First-principles data

At the MACE-MPA-0 (machine-learned potential) level, Zr3C2 (space group P4/mbm) shows a Hill-averaged shear modulus GH of 82.29 GPa, an E_VRH of 211.2 GPa, a c11 of 252.8 GPa, a c12 of 94.12 GPa, a c13 of 118.2 GPa and a c33 of 308.0 GPa.

At the Stillinger-Weber (force field) level, Cd5Zn2STe6 (space group Cm) shows a Hill-averaged shear modulus GH of 22.44 GPa, an E_VRH of 58.48 GPa, a Hill-averaged Poisson ratio of 0.303, a longitudinal acoustic velocity (polycrystalline average) of 3.724 km/s, a S-wave velocity of the polycrystalline material of 1.979 km/s and a Debye temperature derived from elastic moduli of 209.9 K.

According to PET-MAD-S 1.6 (machine-learned potential), Ba4Sn2SO7 (space group C2/m) has a Hill-averaged shear modulus GH of 43.74 GPa, an E_VRH of 112.6 GPa, a Hill-averaged Poisson ratio of 0.286, a longitudinal acoustic velocity (polycrystalline average) of 4.920 km/s, a S-wave velocity of the polycrystalline material of 2.692 km/s and a Debye temperature derived from elastic moduli of 339.2 K.

According to PET-OMat-S (machine-learned potential), RhAu5 (space group C2/m) has a Hill-averaged shear modulus GH of 21.18 GPa, an E_VRH of 60.60 GPa, a Hill-averaged Poisson ratio of 0.431, a longitudinal acoustic velocity (polycrystalline average) of 3.160 km/s, a S-wave velocity of the polycrystalline material of 1.102 km/s and a Debye temperature derived from elastic moduli of 144.3 K.

At the MACE-MPA-0 (machine-learned potential) level, Ag2CdCl4 (space group C2/m) shows a Hill-averaged shear modulus GH of 6.92 GPa, an E_VRH of 18.15 GPa, a Hill-averaged Poisson ratio of 0.311, a longitudinal acoustic velocity (polycrystalline average) of 2.449 km/s, a S-wave velocity of the polycrystalline material of 1.283 km/s and a Debye temperature derived from elastic moduli of 143.3 K.

According to EAM (force field), Ta5Mo3 (space group P4/mmm) has a Hill-averaged shear modulus GH of 81.00 GPa, an E_VRH of 215.3 GPa, a c11 of 289.5 GPa, a c12 of 168.8 GPa, a c13 of 166.3 GPa and a c33 of 304.8 GPa.

At the PET-OMat-S (machine-learned potential) level, CsNa2P (space group R-3m) (on the lattice of CsNa2As) shows a Hill-averaged shear modulus GH of 6.68 GPa, an E_VRH of 16.29 GPa, a c11 of 34.68 GPa, a c12 of 9.43 GPa, a c13 of -0.85 GPa and a c33 of 14.57 GPa.

According to MACE-MPA-0 (machine-learned potential), YbCd2P2 (space group P-3m1) has a Hill-averaged shear modulus GH of 34.61 GPa, an E_VRH of 87.61 GPa, a c11 of 119.7 GPa, a c12 of 49.86 GPa, a c13 of 34.98 GPa and a c33 of 90.86 GPa.

According to SevenNet-0 (machine-learned potential), Ir4SiGe (space group Pmn21) (on the lattice of Co4SiGe) has a Hill-averaged shear modulus GH of 145.3 GPa, an E_VRH of 401.8 GPa, a Hill-averaged Poisson ratio of 0.383, a longitudinal acoustic velocity (polycrystalline average) of 5.969 km/s, a S-wave velocity of the polycrystalline material of 2.602 km/s and a Debye temperature derived from elastic moduli of 390.8 K.

According to MACE-MPA-0 (machine-learned potential), NaPuCO5 (space group P63/mmc) has a Hill-averaged shear modulus GH of 13.71 GPa, an E_VRH of 36.77 GPa, a c11 of 90.44 GPa, a c12 of 64.45 GPa, a c13 of 11.32 GPa and a c33 of 42.83 GPa.

According to PET-OMat-S (machine-learned potential), SrLaZn2Si2 (space group C2/c) has a Hill-averaged shear modulus GH of 46.94 GPa, an E_VRH of 112.6 GPa, a maximum zone-centre phonon frequency ω_max of the modelled cell of 311.7 cm^-1, a total energy with respect to the P-3m1-ordered phase of 20.37 meV/atom, a Hill-averaged Poisson ratio of 0.199 and a longitudinal acoustic velocity (polycrystalline average) of 5.042 km/s.

At the PET-MAD-S 1.6 (machine-learned potential) level, ScInSe2 (space group P-3m1) shows a Hill-averaged shear modulus GH of 20.51 GPa, an E_VRH of 52.05 GPa, a c11 of 73.39 GPa, a c12 of 18.40 GPa, a c13 of 19.71 GPa and a c33 of 75.43 GPa.

According to SevenNet-l3i5 (machine-learned potential), Cd7BeS7Se (space group R3m) has a Hill-averaged shear modulus GH of 14.38 GPa, an E_VRH of 39.56 GPa, a c11 of 71.49 GPa, a c12 of 43.19 GPa, a c13 of 38.81 GPa and a c33 of 96.15 GPa.

At the SevenNet-l3i5 (machine-learned potential) level, NbTaInC (space group P-3m1) (on the lattice of NbVInC) shows a Hill-averaged shear modulus GH of 74.04 GPa, an E_VRH of 199.6 GPa, a c11 of 294.3 GPa, a c12 of 155.0 GPa, a c13 of 186.7 GPa and a c33 of 331.7 GPa.

At the SevenNet-0 (machine-learned potential) level, Nb6W5Ni (space group Immm) shows a Hill-averaged shear modulus GH of 35.98 GPa, an E_VRH of 102.8 GPa, a Hill-averaged Poisson ratio of 0.429, a longitudinal acoustic velocity (polycrystalline average) of 4.766 km/s, a S-wave velocity of the polycrystalline material of 1.685 km/s and a Debye temperature derived from elastic moduli of 222.7 K.

According to PBEsol, TlCrF6 (space group R-3) has a Hill-averaged shear modulus GH of 21.89 GPa, an E_VRH of 52.19 GPa, a c11 of 49.95 GPa, a c12 of 0.44 GPa, a c13 of 27.56 GPa and a c33 of 71.61 GPa.

At the optB88-vdW level, CS2 (space group P4_2/mnm) shows a Hill-averaged shear modulus GH of 1.77 GPa, an E_VRH of 4.90 GPa, a c11 of 7.30 GPa, a c12 of 6.94 GPa and a c13 of 5.94 GPa.

According to rVV10, TiSnS2Se2 (space group P-3m1) has a Hill-averaged shear modulus GH of 17.67 GPa, an E_VRH of 45.60 GPa, a c11 of 106.9 GPa, a c12 of 29.23 GPa, a c13 of 15.21 GPa and a c33 of 38.41 GPa.

According to LDA, AgAlTe2 (space group I-42d) has a Hill-averaged shear modulus GH of 18.37 GPa, an E_VRH of 49.85 GPa, a c11 of 75.08 GPa, a c12 of 50.67 GPa and a c13 of 50.44 GPa.

According to PET-OMat-S (machine-learned potential), In2SSe2 (space group Immm) has a Hill-averaged shear modulus GH of 21.53 GPa, an E_VRH of 54.64 GPa, a Hill-averaged Poisson ratio of 0.269, a longitudinal acoustic velocity (polycrystalline average) of 3.559 km/s, a S-wave velocity of the polycrystalline material of 2.001 km/s and a Debye temperature derived from elastic moduli of 224.0 K.

At the PET-OMat-S (machine-learned potential) level, RbCaSbBr6 (space group P-31m) shows a Hill-averaged shear modulus GH of 4.48 GPa, an E_VRH of 11.95 GPa, a maximum zone-centre phonon frequency ω_max of the modelled cell of 237.3 cm^-1, a total energy with respect to the P312-ordered phase of 66.65 meV/atom, a Hill-averaged Poisson ratio of 0.332 and a longitudinal acoustic velocity (polycrystalline average) of 2.300 km/s.

According to PET-OMat-S (machine-learned potential), Ga2Al2N3P (space group Cm) has a Hill-averaged shear modulus GH of 75.53 GPa, an E_VRH of 190.0 GPa, a Hill-averaged Poisson ratio of 0.258, an empirical Vickers hardness estimate of 11.40 GPa, a longitudinal acoustic velocity (polycrystalline average) of 7.473 km/s and a S-wave velocity of the polycrystalline material of 4.268 km/s.

According to r²SCAN+D3(BJ), AlSBr (space group P2_1/m) has a Hill-averaged shear modulus GH of 8.49 GPa, an E_VRH of 21.49 GPa and a Hill-averaged Poisson ratio of 0.265.

According to PET-MAD-S 1.6 (machine-learned potential), MgBeHg2Te4 (space group P3m1) has a Hill-averaged shear modulus GH of 14.79 GPa, an E_VRH of 39.58 GPa, a c11 of 57.90 GPa, a c12 of 32.07 GPa, a c13 of 25.99 GPa and a c33 of 85.17 GPa.

At the BEEF-vdW level, ordered Li3As0.5P0.5 (space group P-6m2) shows a Hill-averaged shear modulus GH of 34.61 GPa, an E_VRH of 80.84 GPa, a c11 of 103.0 GPa, a c12 of 21.28 GPa and a c13 of 4.03 GPa.

According to PET-OMat-S (machine-learned potential), Nb2Ni (space group I4/mcm) has a Hill-averaged shear modulus GH of 58.37 GPa, an E_VRH of 158.5 GPa, a c11 of 261.2 GPa, a c12 of 152.5 GPa, a c13 of 139.6 GPa and a c33 of 289.2 GPa.

According to MACE-MPA-0 (machine-learned potential), MnFe4Co2Ni (space group I4/mmm) has a Hill-averaged shear modulus GH of 69.43 GPa, an E_VRH of 183.0 GPa, a c11 of 200.4 GPa, a c12 of 155.0 GPa, a c13 of 150.6 GPa and a c33 of 197.4 GPa.

According to PET-OMat-S+D3(BJ) (machine-learned potential), Cd3Mg3S2Te4 (space group Pm) has a Hill-averaged shear modulus GH of 12.84 GPa, an E_VRH of 34.98 GPa, a Hill-averaged Poisson ratio of 0.362, a longitudinal acoustic velocity (polycrystalline average) of 3.626 km/s, a S-wave velocity of the polycrystalline material of 1.685 km/s and a Debye temperature derived from elastic moduli of 181.6 K.

According to PET-MAD-S 1.6 (machine-learned potential), CdSnSTe (space group P4/mmm) has a Hill-averaged shear modulus GH of 26.92 GPa, an E_VRH of 69.10 GPa, a c11 of 75.00 GPa, a c12 of 44.56 GPa, a c13 of 27.67 GPa and a c33 of 135.4 GPa.

According to SevenNet-0 (machine-learned potential), Ta4Ir (space group I4/m) has a Hill-averaged shear modulus GH of 25.03 GPa, an E_VRH of 72.29 GPa, a c11 of 243.8 GPa, a c12 of 188.2 GPa, a c13 of 209.1 GPa and a c33 of 246.7 GPa.

According to SevenNet-0 (machine-learned potential), CaLi4Sb2 (space group R-3m) has a Hill-averaged shear modulus GH of 17.57 GPa, an E_VRH of 44.84 GPa, a Hill-averaged Poisson ratio of 0.276, a longitudinal acoustic velocity (polycrystalline average) of 4.112 km/s, a S-wave velocity of the polycrystalline material of 2.286 km/s and a Debye temperature derived from elastic moduli of 270.6 K.

According to PBEsol, CdPbCl6 (space group R-3) has a Hill-averaged shear modulus GH of 12.56 GPa, an E_VRH of 31.87 GPa, a c11 of 34.70 GPa, a c12 of 10.87 GPa and a c13 of 18.76 GPa.